DFT-r2SCAN gives the (11-20) surface plane of trigonal Ga2Ni2LaMg (P-3m1, No. 164) (4.2 Å film) a density of states N(E) averaged over approximately EF ± 0.2 eV of 0.662 states/eV per atom.

DFT-PBEsol predicts that TaNbNi (Fmmm) has a density of states N(E) averaged over approximately EF ± 0.2 eV of 1.091 states/eV per atom, a polycrystalline shear modulus in the Voigt-Reuss-Hill approximation of 76.37 GPa, a Young's modulus E in the Hill approximation of 205.4 GPa, an isotropic Poisson ratio (VRH) of 0.345, a polycrystalline P-wave velocity of 5.170 km/s and a transverse acoustic velocity vT in polycrystalline form of 2.514 km/s.

r2SCAN+rVV10 predicts that the (100) surface plane of monoclinic Al5Ni4Ru (C2/m, No. 12) (11.8 Å film) has a density of states N(E) averaged over approximately EF ± 0.2 eV of 0.410 states/eV per atom.

DFT-r2SCAN predicts that rhombohedral Al3Pd4Hf (R-3m, No. 166) has a density of states N(E) averaged over approximately EF ± 0.2 eV of 0.442 states/eV per atom.